Computed values

Crystal, Space group, Case, Functional, Remark, Result
KCuO, I4/mmm, +1.5% biaxial strain in the (001) plane, DFT-HSE06, -, "calculated smallest direct gap 2.819 eV; energy relative to the unstrained cell 1.984 meV/atom; mean in-plane stress, positive in tension 1.019 GPa"
ordered Sn₀.₅Ge₀.₅Se₂, C2/m, -, PET-OMAD-S+D3(BJ) (machine-learned potential), doubtful: it relaxed to a cell whose proportions differ from the given one's by over 8%, energy of formation -0.26 eV/atom
ZrTiO4, I-4m2, -, DFT-r2SCAN, -, volume 12.9 Å³/atom
Pt₅Au, P4/mmm, at 5 GPa, DFT-HSE06, -, volume 15.2 Å³/atom